With DFT-r2SCAN, we obtain for CrB-type YGe (-0.8% biaxial strain in the (001) plane) a DOS near EF (about ±0.2 eV) of 0.467 states/eV per atom, a ⟨vF⟩ of 4.876 10⁵ m/s, a strain energy of 1.657 meV per atom and an avg. in-plane stress (+ = tension) of -1.520 GPa.